Computed values

## SrMgC2O6 in R-3, No. 148, +2% biaxial strain in the (0001) plane, other dimensions held
HISS+SOC results
calculated smallest valence-to-conduction band gap at the same k-point: 8.249 eV